First-principles data

According to rev-vdW-DF2, IrO(CH2CHCHCH2) adsorbed on Ir(211) has a net Bader charge on the adsorbate of -0.40 e, a work function change on adsorption (one adsorbate per 1.09 nm²) of -0.58 eV and a highest harmonic wavenumber of the adsorbate of 3108 cm-1.
According to one-shot HSE06 on r2SCAN+rVV10 orbitals and geometries, a vacuum-separated Hf0.5Zr0.5O2 (110) slab containing 5 cation planes and constructed from the non-centrosymmetric orthorhombic structure (space group Pca2_1) (P_s along c, interleaved Hf and Zr atomic layers, nothing adsorbed) (remark: not checked against measurements; the k-mesh can miss a band edge) has an ionisation energy (face with the higher vacuum level) of 6.55 eV, an ionisation energy (face with the lower vacuum level) of 6.29 eV, an electron affinity (face with the higher vacuum level) of 1.65 eV, an electron affinity (face with the lower vacuum level) of 1.39 eV and a calculated band gap (counting any surface states) of 4.90 eV.
According to LAK on r2SCAN geometries, the 24 Zn atoms in a-InGaZnO (In:Ga:Zn = 3:1:2) (undefected host, quenched structure no. 3) (remark: such values missed their lab check; a learned potential made the glass) has a mean size of the quadrupole coupling C_Q of ⁶⁷Zn (over all) of 24.4 MHz, a mean size of the quadrupole coupling C_Q of ⁶⁷Zn (over the 18 bonded to 4 O) of 24.5 MHz and a mean size of the quadrupole coupling C_Q of ⁶⁷Zn (over the 5 bonded to 5 O) of 19.6 MHz.
According to r2SCAN+rVV10, an unsupported (001) nanosheet comprising 6 cationic layers of t-HfO2 (P42/nmc) (HF adsorbed on both surfaces at 1 per 25 Å² each, indexed to lattice parameters 3.6, 3.6 and 5.2 Å) (remark: not checked against measurements; the film left that phase as it relaxed, and what it became depends on the search; sensitive to the arrangement of H) has a mean bond length in cation layer 1 (counted from the face with the higher vacuum level) of 2.087 Å, a mean bond length in cation layer 2 (counted from the face with the higher vacuum level) of 2.106 Å, a mean bond length in cation layer 3 (counted from the face with the higher vacuum level) of 2.109 Å, a mean bond length in cation layer 4 (counted from the face with the higher vacuum level) of 2.108 Å, a mean bond length in cation layer 5 (counted from the face with the higher vacuum level) of 2.108 Å and a mean bond length in cation layer 6 (counted from the face with the higher vacuum level) of 2.085 Å.
According to LAK on r2SCAN geometries, an In atom (bonded to 5 O; 2.66 Å from the defect) at interstitial H (charge -1; as a hydroxyl; nearest metals Ga at 2.5 Å, Ga at 2.6 Å, Ga at 2.6 Å, In at 2.7 Å and Ga at 3.4 Å) in a-InGaZnO (In:Ga:Zn = 1:2:1) (remark: such values missed their lab check, which had only other elements; a learned potential made the glass; metals trap two of the electrons, and in HSE06 such forms are almost never as stable as charge +1; includes a lasting rearrangement of the glass; the sign means little, as η is near 1) has a quadrupole coupling C_Q of ¹¹⁵In of -140 MHz.
According to HSE06 on r2SCAN geometries, the recoil ejection of SiF3 from the surface of H-passivated Si(111) (initially one H per top-layer Si) with HF added at a coverage of 2.6 nm⁻² (T = 0 K, supercell area 1.15 nm², outward normal recoil of the whole SiF3 species, with its Si atom 0.65 Å deeper than the topmost atom and 1 Si–Si bond to the surface) (remark: the same calculation in r2SCAN missed its lab check on differences between elements' cohesive energies) has a frozen-atom removal energy (to take neutral SiF3 far away with every atom frozen) of 3.23 eV.
According to r2SCAN-D4//ωB97X-D3(BJ), gaseous TaCl5(CO) (name: carbonylpentachlorotantalum) (remark: not checked against measurements) has a vertical ionization energy of 10.19 eV, an adiabatic ionization energy of 9.89 eV, a vertical electron affinity of 2.17 eV, an adiabatic electron affinity of 2.83 eV and an anion vertical detachment energy of 3.20 eV.
At the r2SCAN+rVV10 level, the reaction [C4H8O3P]H* + RuO4 → [C4H8O3P]ORuO2(OH)* at a full inhibitor layer of butylphosphonic acid (bound by BuPO3H2 → PC4H10O3* + ½ H2; 5.7 per nm²) on clean ruthenium (0001) surface (1.57 nm² surface unit cell) (remark: not checked against measurements; the adsorbed precursor is ionized, so this holds only at about one per cell; the reference layer relaxed to a lower form) shows an activation barrier (from the adsorbed state) of 1.38 eV.
According to GGA-PBEsol, the band of the C-H stretch of CH bonded to C and Si (2 modes per cell) at the reacting site after the step C2H2(g) → C2H2* (at the two atoms of one dimer (bare Si and bare Si)) on otherwise H-covered 3C-SiC(001)-2×1 (1.5 nm² supercell) (remark: the product may have lower forms) has a mean length of the stretching bonds of 1.102 Å.
According to HSE, Ge on Ga's site next to a vacancy of Ga in wurtzite GaN (space group P63mc) (charge 0, spin 1, about C1 symmetry, nucleus: N with 3 Ga at 1.92 to 1.93 Å, 3.6 Å from the atom with the most spin) has a principal ¹⁴N hyperfine value (smallest in size) of -0.41 MHz, a principal ¹⁴N hyperfine value (middle in size) of -0.64 MHz, a principal ¹⁴N hyperfine value (largest in size) of 56.7 MHz and a core-polarization part of the isotropic ¹⁴N hyperfine coupling of -19.5 MHz.
At the HSE level, interstitial O in C (space group Fd-3m) (in its lowest form at each charge) shows a relaxation volume (charge 0) of 9.6 Å³, a slope of the formation energy with tensile biaxial strain in the (001) plane (charge 0, minimum over orientations) of -498 meV/%, a slope of the formation energy with tensile biaxial strain in the (001) plane (charge 0, maximum over orientations) of -496 meV/%, a slope of the formation energy with tensile strain under uniaxial stress along [110] (charge 0, minimum over orientations) of -451 meV/% and a slope of the formation energy with tensile strain under uniaxial stress along [110] (charge 0, maximum over orientations) of -42 meV/%.
According to RPBE ΔSCF on r2SCAN+rVV10 geometries, an F atom (bonded to Si of the surface; one of 3 alike) of reacted SF6 (split into F3S (on Co) and 3 × F (on Si)) on clean CoSi2(111) surface with Si–Co–Si trilayer termination (adsorption density 0.91 nm⁻²) (remark: its lab check passed, but had no case like this; other products may be lower) has a core-level F 1s binding energy (from the Fermi level, calibrated to one measured line) of 684.70 eV.